First-principles data

Crystal & Space group & Case & Theory & Remark & Result \\
\hline
AlBeClNa4O12Si4 & #82 & electron transport & r²SCAN with spin–orbit coupling & - & Seebeck coefficient at 900 K (doping 1e+18 per cm³) -550 μV/K; Seebeck coefficient at 900 K (doping 1e+19 per cm³) -353 μV/K; Seebeck coefficient at 900 K (doping 1e+20 per cm³) -168 μV/K \\
ordered Ba0.5Sr0.5CuSeF & #99 & electron transport & HSE06 with spin–orbit coupling & - & Seebeck coefficient at 900 K (doping 1e+18 per cm³) -540 μV/K; Seebeck coefficient at 900 K (doping 1e+19 per cm³) -346 μV/K; Seebeck coefficient at 900 K (doping 1e+20 per cm³) -183 μV/K \\
AgNO3 & R3m & holes & HSE06 with spin–orbit coupling & - & Seebeck coefficient at 900 K (doping 1e+18 per cm³) 856 μV/K; Seebeck coefficient at 900 K (doping 1e+19 per cm³) 658 μV/K; Seebeck coefficient at 900 K (doping 1e+20 per cm³) 460 μV/K; Seebeck coefficient at 900 K (doping 1e+21 per cm³) 263 μV/K \\
LaNO2Ti & #24 & electron transport & r²SCAN with spin–orbit coupling & - & Seebeck coefficient at 900 K (doping 1e+18 per cm³) -770 μV/K; Seebeck coefficient at 900 K (doping 1e+19 per cm³) -572 μV/K; Seebeck coefficient at 900 K (doping 1e+20 per cm³) -375 μV/K; Seebeck coefficient at 900 K (doping 1e+21 per cm³) -186 μV/K \\
O13P4Sr3 & #2 & hole-type charge carriers & r²SCAN with spin–orbit coupling & The holes are so heavy that they may hop rather than move in bands, which the calculation assumes & Seebeck coefficient at 900 K (doping 1e+18 per cm³) 779 μV/K; Seebeck coefficient at 900 K (doping 1e+19 per cm³) 581 μV/K; Seebeck coefficient at 900 K (doping 1e+20 per cm³) 382 μV/K; Seebeck coefficient at 900 K (doping 1e+21 per cm³) 182 μV/K \\
CuS2SrTeY & #63 & electron transport & HSE06 with spin–orbit coupling & - & Seebeck coefficient at 900 K (doping 1e+18 per cm³) -605 μV/K; Seebeck coefficient at 900 K (doping 1e+19 per cm³) -408 μV/K; Seebeck coefficient at 900 K (doping 1e+20 per cm³) -217 μV/K; Seebeck coefficient at 900 K (doping 1e+21 per cm³) -70 μV/K \\
hilgardite-1A (Ca2B5O9Cl·H2O) & #1 & hole-type charge carriers & HSE06 with spin–orbit coupling & - & Seebeck coefficient at 900 K (doping 1e+18 per cm³) 794 μV/K; Seebeck coefficient at 900 K (doping 1e+19 per cm³) 596 μV/K; Seebeck coefficient at 900 K (doping 1e+20 per cm³) 397 μV/K; Seebeck coefficient at 900 K (doping 1e+21 per cm³) 194 μV/K \\
ZnGeN2 & I-42d & electrons & HSE06 with spin–orbit coupling & - & Seebeck coefficient at 900 K (doping 1e+18 per cm³) -440 μV/K; Seebeck coefficient at 900 K (doping 1e+19 per cm³) -247 μV/K; Seebeck coefficient at 900 K (doping 1e+20 per cm³) -92 μV/K \\
ordered CdTe0.25Se0.75 & #215 & electron transport & r²SCAN with spin–orbit coupling & - & Seebeck coefficient at 900 K (doping 1e+18 per cm³) -342 μV/K; Seebeck coefficient at 900 K (doping 1e+19 per cm³) -169 μV/K \\
LaRhC2 & P41 & holes & r²SCAN with spin–orbit coupling & The undoped crystal's own electrons and holes change the coefficient by 10 μV/K or more up to 10²⁰ per cm³ at 300 K, up to 10²⁰ at 600 K and up to 10²¹ at 900 K, and the second set's often at heavier doping and lower temperature too. Those values hang on the gap, and on giving electrons and holes the same relaxation time. r2SCAN can close a real gap. HSE06 gives these bands a gap of 0.19 eV & Seebeck coefficient at 900 K (doping 1e+18 per cm³) 19 μV/K; Seebeck coefficient at 900 K (doping 1e+19 per cm³) 21 μV/K; Seebeck coefficient at 900 K (doping 1e+20 per cm³) 39 μV/K; Seebeck coefficient at 900 K (doping 1e+21 per cm³) 84 μV/K \\
Ga(NH3)F3 & Aem2 & holes & r²SCAN with spin–orbit coupling & The holes are so heavy that they may hop rather than move in bands, which the calculation assumes & Seebeck coefficient at 900 K (doping 1e+18 per cm³) 893 μV/K; Seebeck coefficient at 900 K (doping 1e+19 per cm³) 695 μV/K; Seebeck coefficient at 900 K (doping 1e+20 per cm³) 496 μV/K; Seebeck coefficient at 900 K (doping 1e+21 per cm³) 297 μV/K \\
B2CaH4O6 & #15 & electron transport & r²SCAN with spin–orbit coupling & - & Seebeck coefficient at 900 K (doping 1e+18 per cm³) -562 μV/K; Seebeck coefficient at 900 K (doping 1e+19 per cm³) -365 μV/K; Seebeck coefficient at 900 K (doping 1e+20 per cm³) -179 μV/K \\